Calculated properties

Crystal & Symmetry & System & Theory & Remark & Result \\
\hline
ScBrI₂ & C2/m & - & PET-OMAD-S+D3(BJ) (machine-learned potential) & without LO-TO splitting & highest phonon wavenumber at q = 0 (without LO–TO splitting) 264 1/cm \\
Na₂PbGeCl₆ & R3 & - & HSE06 hybrid DFT & - & calculated lowest direct bandgap 4.637 eV \\
Sc₄TiC₄ & I4/m & - & HSE06 hybrid DFT & - & calculated band gap Eg 0.00 eV \\
LaPtI & P-3m1 & - & rev-vdW-DF2 & - & lowest zone-center optical phonon frequency (negative if imaginary) 44.48 1/cm \\
Cs₂MoCl₅ & P4/mmm & - & HSE06 hybrid DFT & not the ground state; without LO-TO splitting & highest phonon wavenumber at q = 0 (without LO–TO splitting) 291 1/cm \\
ScZn₂SbO₆ & R3 & [0001] axis strained uniaxially by +3.6% & r2SCAN meta-GGA & - & mean ε_trans -0.875 % \\
LiMoOsGa & F-43m & - & r2SCAN+SOC & - & formation energy from the elements -0.23 eV per atom \\
TaZrC₂ & P-6 & - & SCAN & - & formation energy from the elements -0.10 eV per atom \\
TaWVC₃ & R3 & - & HSE12s & - & near-Fermi-level density of states (DOS, window half-width ≈ 0.2 eV) 0.626 states/eV per atom \\
La₂WN₄ & Fddd & - & PET-MAD-S 1.6+D3(BJ) (machine-learned potential) & - & isotropic shear modulus μ (Hill approximation) 36.22 GPa; Hill-averaged Young's modulus 99.15 GPa; isotropic Poisson ratio (VRH) 0.368; longitudinal wave velocity of the polycrystalline aggregate 4.878 km/s; aggregate shear-wave velocity VS 2.226 km/s; elastic Debye temperature θD 291.7 K \\
PdAl2 & Fm-3m & +1.2% biaxial strain in the (001) plane & LAK & - & cell volume per atom 17.8 Å3/atom \\
Ti₅Co & Cmmm & - & HSE06 hybrid DFT & without LO-TO splitting & highest phonon wavenumber at q = 0 (without LO–TO splitting) 272 1/cm \\